Computed values

According to r2SCAN+rVV10, Al2RbCsI8 (R-3) has an iodine 5p band centre (filled states only, valence band top at zero) of -1.13 eV.